First-principles data

CaUP2 in R-3m by DFT (r2SCAN) => per-atom electron population of the occupied U(6d) states 2.6, per-atom electron population of the occupied U(5f) states 2.8, mean energy of the filled uranium 5f states measured from the Fermi level -1.06 eV, per-atom electron population of the occupied P(3p) states 4.0, mean energy of the filled phosphorus 3p states measured from the Fermi level -2.44 eV